Formula  Symmetry  Case  Functional  Remark  E_f [eV]
cubic LiNiAl2  No. 225  neutral Li vacancy defect (Vac_Li), pure-element reservoirs, 32-atom supercell  SevenNet-0 (machine-learned potential)  -  0.27
BC2N  Pmm2  neutral C vacancy (next to 2 B and 2 C), 32-atom cell, from the pure elements  GGA-PBE  -  5.36
orthorhombic FeAl6  No. 63  neutral B interstitial (B_i), Al-rich case, periodic cell with 28 atoms  WC  doubtful: it includes the strain energy of another functional's geometry  1.51
trigonal La3YO6  No. 156  neutral Cu interstitial (Cu_i), pure-element reservoirs, 30-atom supercell  LDA  doubtful: it includes the strain energy of another functional's geometry  3.38